According to r²SCAN, Sc2Co2Ga3 in C2/m has a plasma frequency of 3.18 eV, a r.m.s. Fermi speed of 3.57 ×10⁵ m/s, a ρ0 × λ of 18.9 ×10⁻¹⁶ Ω m², a plasma frequency along the direction where it is lowest of 2.71 eV, a max. plasma freq. of 3.64 eV and a best-axis ρλ of 15.1 ×10⁻¹⁶ Ω m².
At the r²SCAN level, Y2MnO2Se2 in P-4m2 shows a mean atomic spin moment of manganese including its induced spin density of 5 Bohr magnetons.
At the r²SCAN level, HfTiC2 in R-3m shows a bare Drude plasma energy of 3.77 eV, an energy of the lowest-lying plasmon of 22.23 eV, an absorptance averaged over the solar spectrum in the opaque limit of 51 %, a daylight transmission at 10 nm thickness of 30 %, a width of the hyperbolic frequency range of 0.00 eV and a ⟨ε2^inter⟩ (800–2500 nm) of 25.
At the r²SCAN level, Zr3Sn in Pmmn shows a DOS at EF with SOC of 0.76 per eV per atom.
According to r²SCAN+U+rVV10, Sr3MnBr8 in C222 has a Mn 3d PDOS per atom integrated over occupied states of 5.2, a normalized first moment of the occupied Mn 3d projected density of states about the VBM of -2.99 eV, a Br 4p PDOS per atom integrated over occupied states of 5.7 and a normalized first moment of the occupied Br 4p projected density of states about the VBM of -1.52 eV.
At the r²SCAN+rVV10 level, Li4BeI6 in Cc shows a shortest Be–I distance of 2.39 Å and a shortest Li–I distance of 2.79 Å.
At the r²SCAN level, FeCo2 in C2/m shows a Vzz(Fe) of 0.97 ×10²¹ V/m² and a ηQ(Fe) of 0.66.
According to r²SCAN, MnIrZn2 in Fm-3m has a Mn 3d PDOS per atom integrated over occupied states of 5.7, a mean energy of the filled manganese 3d states measured from the Fermi level of -3.38 eV, an Ir 5d PDOS per atom integrated over occupied states of 8.5, a mean energy of the filled iridium 5d states measured from the Fermi level of -2.76 eV, a Zn 3d PDOS per atom integrated over occupied states of 10 and a mean energy of the filled zinc 3d states measured from the Fermi level of -7.54 eV.
At the r²SCAN level, barium pyrovanadate (Ba2V2O7) in C2/m shows a bulk modulus B of 40.8 GPa.
At the r²SCAN level, PdCu5Al2 in Pbam shows a real part ε1 of the complex permittivity for 633 nm light of -9.2 and an imaginary permittivity ε″ at 633 nm of 6.1.
At the r²SCAN+rVV10 level, PdIn6Bi2 in P-62m shows a reflection dip wavelength λ_dip of 670 nm and a reflectivity at the dip wavelength of 74 %.
According to r²SCAN+U, Ce2PuO4Te in P4/mmm has a Te 5p PDOS per atom integrated over occupied states of 4.6 and a mean energy of the filled tellurium 5p states measured from the Fermi level of -2.36 eV.
According to r²SCAN+U, Li6MnFe(CO3)2(PO4)2 in Pm has a Mn 3d PDOS per atom integrated over occupied states of 5.2, a normalized first moment of the occupied Mn 3d projected density of states about the VBM of -2.42 eV, a Fe 3d PDOS per atom integrated over occupied states of 6.2, a normalized first moment of the occupied Fe 3d projected density of states about the VBM of -3.11 eV, a C 2p PDOS per atom integrated over occupied states of 1.4 and a normalized first moment of the occupied C 2p projected density of states about the VBM of -7.18 eV.
According to r²SCAN, Mg3IrAg2 in Cmmm has a N(EF) of 0.32 per eV per atom.
According to HSE06, RbSrCeCl6 in P-31c has a theoretical band gap of 4.86 eV.
At the r²SCAN level, alluaudite-type KCu4(AsO4)3 shows an energy above the ground-state hull of 0.0 meV/atom, an E_coh of 4.17 eV atom⁻¹ and a D_calc of 4.75 g/cm³.
At the r²SCAN level, ZrPt7 in I4/mmm shows a N(EF) of 0.94 per eV per atom.
According to r²SCAN+rVV10, C28H30N4O14S2 in P-1 has a mean Bader basin volume V_Bader of C of 9.8 Å^3, a mean Bader basin volume V_Bader of H of 4.4 Å^3, a mean Bader basin volume V_Bader of O of 17.7 Å^3, a mean Bader basin volume V_Bader of N of 12.3 Å^3 and a mean Bader basin volume V_Bader of S of 5.1 Å^3.
At the r²SCAN level, Ag3Zn2In2 in P-1 shows a N(EF) of 0.24 per eV per atom.
At the r²SCAN level, La2Mg16Al in R3m shows a R(450 nm) of 70 %, a R(550 nm) of 72 %, a R(633 nm) of 76 % and a R(650 nm) of 76 %.
According to r²SCAN, RhPdGe2 in P21/m has a Rh 4d PDOS per atom integrated over occupied states of 8.4, a mean energy of the filled rhodium 4d states measured from the Fermi level of -2.96 eV, a Pd 4d PDOS per atom integrated over occupied states of 9.2, a mean energy of the filled palladium 4d states measured from the Fermi level of -3.80 eV, a Ge 4s PDOS per atom integrated over occupied states of 1.4 and a mean energy of the filled germanium 4s states measured from the Fermi level of -9.02 eV.
At the r²SCAN level, Sc2MgCu2 in P4/mbm shows an interband imaginary permittivity ε″ at 3 eV of 7.5 and an interband imaginary permittivity ε″ at 5 eV of 6.5.
According to r²SCAN+rVV10, La4Bi2S9 in Pnma has a pressure coefficient of the band gap dE_g/dP of -34.3 meV/GPa, a theoretical bandgap volume deformation potential αV of 2.52 eV, a theoretical rate of change of the minimum vertical gap with the natural logarithm of volume of 2.52 eV and a bulk modulus B of 73.4 GPa.
At the r²SCAN+U level, AgCuO2 in P2/m shows an Ag 4d PDOS at EF (states/eV/Ag atom) of 0.46, a Cu 3d PDOS at EF (states/eV/Cu atom) of 0.091 and an O 2p PDOS at EF (states/eV/O atom) of 0.38.
According to r²SCAN, Sc5TaCo6 in Immm has a Sc spin moment magnitude (with SOC) of 0.31 Bohr magnetons, a Ta spin moment magnitude (with SOC) of 0.31 Bohr magnetons, a Co spin moment magnitude (with SOC) of 1.17 Bohr magnetons and a total ms (with SOC) of 2.60 μB per formula unit.
At the r²SCAN+rVV10 level, Ba2AuTe2F2 in P-4m2 shows a DOS at EF with SOC of 0.40 per eV per atom.
According to r²SCAN+rVV10, BiTeSe in C2/m has a splitting of the top two valence bands of 0.35 eV.
According to r²SCAN, PdCu5 in Amm2 has a bare Drude plasma energy of 7.01 eV, a minimum unscreened plasma energy over polarizations of 6.76 eV, a quasi-static Q_LSPR (−ε1/ε2) at 633 nm of 0.78, an absorptance averaged over the solar spectrum in the opaque limit of 27 %, a daylight transmission at 10 nm thickness of 30 % and a width of the hyperbolic frequency range of 0.00 eV.
According to r²SCAN with spin–orbit coupling, Zr2(PO4)2(SeO4) in Cc has a r2SCAN Eg w/ SOC of 4.16 eV.
At the HSE06 level, Fr2CoF5 in Pmmm shows a theoretical band gap of 4.07 eV.
According to r²SCAN, Ba3Ru2Sn7 in Cmmm has an interband imaginary permittivity ε″ at 0.5 eV of 63, an interband imaginary permittivity ε″ at 0.75 eV of 41, an interband imaginary permittivity ε″ at 1 eV of 44, an interband imaginary permittivity ε″ at 1.25 eV of 35, an interband imaginary permittivity ε″ at 1.5 eV of 20 and an interband imaginary permittivity ε″ at 2 eV of 12.
According to r²SCAN, TaCoRuZn in F-43m has a shear elastic modulus of 104 GPa, a Young's modulus of 269 GPa, a Poisson coefficient of 0.30, a D_calc of 12.4 g/cm³, a bulk modulus B of 219 GPa and a universal elastic anisotropy index of 0.24.